DFT results

According to DFT-HSE06, SnHfSiGeO7 [P1] has an a-axis lattice constant of 4.755 angstrom, a unit-cell parameter b of 5.617 angstrom, a length of lattice vector c of 5.661 angstrom, a calculated density of 5.824 g/cc and a ⟨dNN⟩ of 1.764 angstrom.